According to r2SCAN meta-GGA, trigonal AcCuAsH (space group P3m1, No. 156) has a computed least direct gap of 1.09 eV and a computed band gap with spin-orbit coupling of 0.40 eV. At the r2SCAN meta-GGA level, rhombohedral Sc2NTe (space group R-3m, No. 166) shows a field gradient Vzz (Sc) of 1.02 ×10²¹ V/m², a field gradient's asymmetry (Sc) of 0.00, a quadrupole coupling size (Sc) of 5.42 MHz, a highest NQR line (Sc) of 1.16 MHz, a field gradient Vzz (N) of -0.31 ×10²¹ V/m² and a field gradient's asymmetry (N) of 0.00.